Computed values

When a complex of a carbon-on-silicon antisite and carbon-site fluorine (C_Si–F_C) in 4H-SiC (4H polytype, +3 charge state, Si site with 4 C neighbors at 1.88–1.89 Å and C site with 4 Si neighbors at 1.88–1.90 Å) is calculated with r²SCAN (remark: such values missed their lab check), the initial-state C 1s BE shift vs. pristine bulk (one atom, 1.3 Å from defect center) is 4.93 eV, the initial-state C 1s BE shift vs. pristine bulk (one atom, 2.0 Å from defect center) is 2.26 eV, the initial-state C 1s BE shift vs. the perfect crystal (avg. of 2 atoms, 2.1 Å from defect center) is 2.37 eV, the initial-state C 1s core-level binding energy shift relative to the pristine crystal, averaged over 2 atoms at 3.2 Å from the defect center (lower value of 2 inequivalent site types at that distance) is 1.31 eV, the initial-state C 1s core-level binding energy shift relative to the pristine crystal, averaged over 2 atoms at 3.2 Å from the defect center (higher value of 2 inequivalent site types at that distance) is 1.40 eV and the initial-state C 1s BE shift vs. the perfect crystal (avg. of 2 atoms, 4.0 Å from defect center) is 1.19 eV.